DFT results

* CuAu$_{3}$Ga$_{3}$AlTe$_{8}$ (P$\bar{4}$, #81): r²SCAN bulk modulus B 54 GPa
* Rb$_{2}$PtAs$_{2}$ (Cmcm, #63): an optimally tuned hybrid (PBE-based) short-range HFX fraction α$_{SR}$ (tuned) 18.9 %, spread of the Wannier function used for tuning 1.44 Å²
* Ca2IrNbO6 (P21/c): HSE theoretical electronic band gap 2.52 eV
* Tl$_{2}$CdGeTe$_{4}$ (I$\bar{4}$2m, #121): r²SCAN mass per unit volume 6.96 g/cc, energy relative to competing phases -6 meV/atom, cohesive energy 2.62 eV per atom
* ordered Mg$_{0.5}$Cd$_{0.5}$S (P3m1, #156): HSE theoretical electronic band gap 2.32 eV
* Bi$_{2}$Sn$_{2}$TeS$_{4}$ (P$\bar{3}$m1, #164): HSE06+D3 heat of formation -0.37 eV per atom
* LuZn3Hf3F21 (Cmc21): PBE0 theoretical lowest direct bandgap 9.14 eV, mass per unit volume 4.64 g/cc, energy relative to competing phases 10 meV/atom
* Sb₂OSeS (P-1): HSE06+D3 heat of formation -0.62 eV per atom
* NdHf$_{3}$S$_{6}$ (I4$_{1}$/amd, #141): r²SCAN bulk modulus B 73 GPa
* Pt$_{7}$S$_{8}$ (Pmmm, #47): r2SCAN+rVV10 volume 18.8 A^3/atom
* ZnSb$_{2}$ (P4$_{3}$2$_{1}$2, #96): r2SCAN+rVV10 mass per unit volume 6.37 g/cc, energy relative to competing phases 73 meV/atom, cohesive energy 2.41 eV per atom
* Ti2InP (P63/mmc): r²SCAN bulk modulus B 105 GPa